First-principles data

Calculations on a shorted capacitor of polar (Pca21) Hf0.5Zr0.5O2 (001) between Ti-ended TiB2(0001) electrodes (8 cation planes thick, ordered alloy, AlB2-type TiB2 strained to fit the film, abrupt single-domain model, polarization counted from cubic fluorite, polarized from bottom to top, with one O moved from the film's outermost layer into the electrode at the top interface, one per 79 Å², neutral cell) with r2SCAN+rVV10 (remark: not checked against measurements) yield a number of electrons accepted from the defect by the atoms of the bottom electrode itself, from Bader charge analysis of -0.05, an electrons transferred from defect to top-electrode atoms (Bader) of -1.51, a moved-O Bader charge of -1.48 e and a depth of the moved O beyond the electrode's first metal plane of 2.69 Å.
With r2SCAN+rVV10, we obtain for a shorted ZrO₂-based FeCAP (Pca21 phase, (001) orientation) with CoSi₂(001) electrodes terminated by cobalt (8 cation planes thick, fluorite-type CoSi2 strained to fit the film, abrupt single-domain model, polarization counted from cubic fluorite, polarized from bottom to top, with one O moved from the film's outermost layer into the electrode at the bottom interface, one per 53 Å², neutral cell) (remark: not checked against measurements) a number of electrons accepted from the defect by the atoms of the bottom electrode itself, from Bader charge analysis of -0.93, an electrons transferred from defect to top-electrode atoms (Bader) of 0.23, a moved-O Bader charge of -1.55 e and a depth of the moved O beyond the electrode's first metal plane of 1.11 Å.